Task: estimate the r2SCAN+rVV10 result for CuAlTeS (space group I212121).
Answer: ΔH_f -0.62 eV atom⁻¹

Task: estimate the HSE06 result for BaYFe2O5 (space group Pmma).
Answer: calculated direct band gap 2.04 eV

Q: What does r2SCAN give for intermetallic TiRh2 (space group Pnma, No. 62)?
A: The ΔH_f is -0.79 eV atom⁻¹.

Q: What does PBEsol give for the titanium gallium carbide Ti6Ga2C (space group P4/mmm, No. 123)?
A: The K_0 is 143 GPa.